Computed values

ZnCoON [P4/nmm]
functional: r2SCAN
field gradient Vzz (Zn): 6.19 ×10²¹ V/m²
field gradient's asymmetry (Zn): 0.06
quadrupole coupling size (Zn): 18.2 MHz
highest NQR line (Zn): 5.47 MHz
field gradient Vzz (Co): 13.2 ×10²¹ V/m²
field gradient's asymmetry (Co): 0.10

SmMg2Cu9 [P63/mmc]
functional: r2SCAN
field gradient Vzz (Mg): 0.00 ×10²¹ V/m²

CsLiBr2 [P4/nmm]
functional: r2SCAN+rVV10
field gradient Vzz (Cs): 2.60 ×10²¹ V/m²
field gradient's asymmetry (Cs): 0.00
quadrupole coupling size (Cs): 0.215 MHz
highest NQR line (Cs): 0.046 MHz
field gradient Vzz (Li): -0.012 ×10²¹ V/m²
field gradient's asymmetry (Li): 0.00

MgSn5 [C2/m]
functional: r2SCAN
field gradient Vzz (Mg): 0.43 ×10²¹ V/m²
field gradient's asymmetry (Mg): 0.05
quadrupole coupling size (Mg): 2.05 MHz
highest NQR line (Mg): 0.615 MHz

Cs3AlBi2 [Ibam]
functional: r2SCAN+rVV10
field gradient Vzz (Al): -0.09 ×10²¹ V/m²
field gradient's asymmetry (Al): 0.95
quadrupole coupling size (Al): 0.318 MHz
highest NQR line (Al): 0.085 MHz
field gradient Vzz (Bi): -44.9 ×10²¹ V/m²
field gradient's asymmetry (Bi): 0.22

YInTe2 [P3m1]
functional: r2SCAN+rVV10
field gradient Vzz (Y): 0.189 ×10²¹ V/m²
field gradient's asymmetry (Y): 0.00
field gradient Vzz (In): -5.23 ×10²¹ V/m²
field gradient's asymmetry (In): 0.00
quadrupole coupling size (In): 97.7 MHz
highest NQR line (In): 16.3 MHz

Rh2InGe [Pmmn]
functional: r2SCAN
field gradient Vzz (Rh): -7.77 ×10²¹ V/m²
field gradient's asymmetry (Rh): 0.99
field gradient Vzz (In): -10.5 ×10²¹ V/m²
field gradient's asymmetry (In): 0.17
quadrupole coupling size (In): 196 MHz
highest NQR line (In): 32.7 MHz

Y2AgGa3 [Cm]
functional: r2SCAN
field gradient Vzz (Ag): 7.46 ×10²¹ V/m²
field gradient's asymmetry (Ag): 0.24